First-principles data

Task: estimate the PBE result for orthorhombic TlInAsBr in Fmmm, no. 69 (biaxial ε∥ = +1.5%, (001) plane).
Answer: density of electronic states g(E) within roughly 0.2 eV on either side of the Fermi level 0.154 states/eV per atom, E_strain 1.853 meV per atom and average in-plane stress (tensile positive) 0.645 GPa

Task: estimate the TPSS result for CoSi in F-43m.
Answer: density of electronic states g(E) within roughly 0.2 eV on either side of the Fermi level 0.474 states/eV per atom and mean magnitude of the group velocity on the Fermi surface 6.011 10⁵ m/s

Task: estimate the PBE result for tetragonal BaCaRu2O6 in P4/mmm, no. 123 (remark: doubtful).
Answer: density of electronic states g(E) within roughly 0.2 eV on either side of the Fermi level 0.462 states/eV per atom and largest local magnetic moment (spin contribution) 1.280 μB

Task: estimate the LDA (VWN) result for orthorhombic WMo in Cmmm, no. 65 (biaxial ε∥ = -2%, (100) plane).
Answer: density of electronic states g(E) within roughly 0.2 eV on either side of the Fermi level 0.542 states/eV per atom

Task: estimate the PBEsol result for tetragonal WMoS6 in P4mm, no. 99 (remark: doubtful: it relaxed to a cell whose proportions differ from the given one's by over 8%).
Answer: density of electronic states g(E) within roughly 0.2 eV on either side of the Fermi level 0.260 states/eV per atom

Task: estimate the LAK result for rhombohedral PdSnSb2 in R3m, no. 160.
Answer: density of electronic states g(E) within roughly 0.2 eV on either side of the Fermi level 0.366 states/eV per atom and mean magnitude of the group velocity on the Fermi surface 7.518 10⁵ m/s

Q: What does r2SCAN give for PbVCSn in P3m1?
A: The density of electronic states g(E) within roughly 0.2 eV on either side of the Fermi level is 0.531 states/eV per atom, the mean magnitude of the group velocity on the Fermi surface is 3.497 10⁵ m/s, the DOS spin polarization near EF is -1.35 % and the largest local magnetic moment (spin contribution) is 2.143 μB.

Task: estimate the r²SCAN+rVV10 result for trigonal Pt6GeSi2 in P31m, no. 157.
Answer: density of electronic states g(E) within roughly 0.2 eV on either side of the Fermi level 0.164 states/eV per atom

Q: What does r2SCAN give for CdI2-type platinum diselenide (biaxial ε∥ = -1.5%, (0001) plane)?
A: The density of electronic states g(E) within roughly 0.2 eV on either side of the Fermi level is 0.188 states/eV per atom and the mean magnitude of the group velocity on the Fermi surface is 4.449 10⁵ m/s.

Q: What does PBE give for tetragonal MnCo7 in P4/mmm, no. 123 (biaxial ε∥ = -1%, (110) plane)?
A: The density of electronic states g(E) within roughly 0.2 eV on either side of the Fermi level is 1.244 states/eV per atom, the DOS spin polarization near EF is -67.36 %, the largest local magnetic moment (spin contribution) is 2.963 μB, the E_strain is 2.671 meV per atom and the average in-plane stress (tensile positive) is -3.859 GPa.

Q: What does LDA give for NiSi2 in Fm-3m?
A: The density of electronic states g(E) within roughly 0.2 eV on either side of the Fermi level is 0.293 states/eV per atom and the mean magnitude of the group velocity on the Fermi surface is 6.697 10⁵ m/s.

Task: estimate the r2SCAN result for TaW3Mo3 in Cm.
Answer: density of electronic states g(E) within roughly 0.2 eV on either side of the Fermi level 0.409 states/eV per atom

Task: estimate the PBE result for orthorhombic Co2AlSb in Pmn21, no. 31.
Answer: density of electronic states g(E) within roughly 0.2 eV on either side of the Fermi level 0.752 states/eV per atom

Q: What does PBEsol give for tetragonal tungsten disilicide (+2% [001] uniaxial strain, lateral dimensions fixed)?
A: The density of electronic states g(E) within roughly 0.2 eV on either side of the Fermi level is 0.103 states/eV per atom, the E_strain is 8.645 meV per atom and the axial stress under uniaxial loading (tensile positive) is 10.18 GPa.

Q: What does PBE+D2 give for hexagonal silicon carbide in P-6m2, no. 187?
A: The density of electronic states g(E) within roughly 0.2 eV on either side of the Fermi level is 0.288 states/eV per atom and the mean magnitude of the group velocity on the Fermi surface is 10.68 10⁵ m/s.

Task: estimate the LDA+SOC result for orthorhombic TiWSiGe in Pmm2, no. 25.
Answer: density of electronic states g(E) within roughly 0.2 eV on either side of the Fermi level 0.425 states/eV per atom

Q: What does PBEsol give for orthorhombic TiNbO4 in Cmmm, no. 65 (+3.38% [001]/[010] shear strain)?
A: The density of electronic states g(E) within roughly 0.2 eV on either side of the Fermi level is 0.569 states/eV per atom, the E_strain is 3.873 meV per atom and the τ is 3.337 GPa.

Task: estimate the PBEsol result for NiAs-type nickel bismuthide (biaxial ε∥ = -1.6%, (11-20) plane).
Answer: density of electronic states g(E) within roughly 0.2 eV on either side of the Fermi level 0.621 states/eV per atom, E_strain 4.706 meV per atom and average in-plane stress (tensile positive) -2.556 GPa

Task: estimate the LAK result for tetragonal MgAg6Zn in P4/mmm, no. 123.
Answer: density of electronic states g(E) within roughly 0.2 eV on either side of the Fermi level 0.249 states/eV per atom

Q: What does PW91 give for cubic LaNi2 in Fd-3m, no. 227 (in the ZrNi2 lattice)?
A: The density of electronic states g(E) within roughly 0.2 eV on either side of the Fermi level is 0.622 states/eV per atom and the largest local magnetic moment (spin contribution) is 0.000 μB.

Q: What does r²SCAN+rVV10 give for trigonal Ge2BiGaTe5 in P3m1, no. 156?
A: The density of electronic states g(E) within roughly 0.2 eV on either side of the Fermi level is 0.356 states/eV per atom.

Q: What does r2SCAN give for epsilon-dititanium nitride in P42/mnm, no. 136 (biaxial ε∥ = -0.8%, (001) plane)?
A: The density of electronic states g(E) within roughly 0.2 eV on either side of the Fermi level is 0.455 states/eV per atom, the E_strain is 2.523 meV per atom and the average in-plane stress (tensile positive) is -3.898 GPa.

Q: What does PBE give for rhombohedral La2MgMoO6 in R-3, no. 148?
A: The density of electronic states g(E) within roughly 0.2 eV on either side of the Fermi level is 0.467 states/eV per atom, the DOS spin polarization near EF is 100 % and the largest local magnetic moment (spin contribution) is 1.517 μB.

Q: What does PBEsol give for orthorhombic HfNbTi2Si4 in Pmmm, no. 47 (P = 2.5 GPa)?
A: The density of electronic states g(E) within roughly 0.2 eV on either side of the Fermi level is 0.547 states/eV per atom.